Calculated properties

## hexagonal La3Pd2CuIn3 (#189), (10-10) facet, film thickness 13.2 Å
SG4 results
work function φ: 2.6 eV

## tetragonal ZrIr4Sn6 (#121), (001) facet, film thickness 4.8 Å
DFT (r2SCAN) results
average nearest-neighbor distance ⟨dNN⟩: 2.665 Å
height difference between the highest and lowest nuclei in the film: 4.117 Å
min. internuclear distance: 2.588 Å

## monoclinic Sc4BiS2 (#11), As incorporated on the Bi sublattice (As_Bi), site fraction 1/4
DFT (r2SCAN) results
a: 3.818 Å
lattice parameter b: 12.37 Å
c-axis length: 6.351 Å
average bond length at the dopant site (8 nearest neighbors): 2.931 Å
relative change in volume per atom: -1.976 %

## monoclinic CoCr2Te4 (#12), (001) facet, film thickness 11.6 Å
DFT (LDA) results
net magnetization: 1.1 μB per atom

## tetragonal Sc5ZrIn4 (#123)
r2SCAN+SOC results
remark: doubtful: it includes the strain energy of another functional's geometry
formation energy per atom: -0.5 eV per atom

## triclinic Nb2W2S7Se (#1)
DFT (LDA) results
electronic DOS in a window of about ±0.4 eV centered on the Fermi energy: 0.495 states/eV per atom

## TiGeO4 (C2/m), (100) surface, 9.3 Å film
DFT (LDA) results
ionisation energy: 6.4 eV

## monoclinic Ca3Ir2B (#15)
DFT (PBEsol) results
mean atomic volume: 21 Å3/atom